First-principles data

## tetragonal SrC2(110) surface, 8.7-Å-thick slab
DFT (r2SCAN) results
ionisation energy: 4.8 eV

## orthorhombic HfMoO5(100) surface in #31, 9.6-Å-thick slab
PBE0@PBE results
ionisation energy: 8.6 eV

## monoclinic Bi2Br3I3 in #8, sheet, 1 ML
PBE0@PBE results
remark: doubtful
ionisation energy: 7.6 eV

## trigonal Pb3S2Se(11-20) surface in #164, 8.4-Å-thick slab
DFT (PBEsol) results
ionisation energy: 4.6 eV

## m-HfO2(001) surface, 10.5-Å-thick slab
HSE06@PBE results
ionisation energy: 8.4 eV

## CuPt-ordered InGaP2(11-20) surface in #160, 6.0-Å-thick slab
DFT (PBEsol) results
ionisation energy: 5.3 eV

## trigonal Ge2Sc2S5 in #164, sheet, 1 ML
rev-vdW-DF2 results
ionisation energy: 6.2 eV

## AgGaS2, (110) film, about 8 Å thick (on the ordered crystal's own axes)
DFT-LDA results
ionisation energy: 6.2 eV

## GeSe, germanium-site carbon (C_Ge) in a sheet, at an equibiaxial in-plane strain of +0.75%, 1 of every 16 replaced
DFT (PBE) results
ionisation energy: 5.2 eV

## trigonal MoSTe in #164, sheet, 2-layer stack
optB88-vdW results
ionisation energy: 6.1 eV

## α-SnO in #129, sheet, 1 ML
DFT-LDA results
ionisation energy: 5.5 eV
expt.: SnO (P4/nmm): ionisation energy 4.65 eV (film, p-type, measured in air, photoelectron spectroscopy in air)

## orthorhombic SiO2(110) surface in #20, 4.4-Å-thick slab
DFT (PBEsol) results
ionisation energy: 8.4 eV
expt.: SiO2 (amorphous): ionisation energy 9.4 eV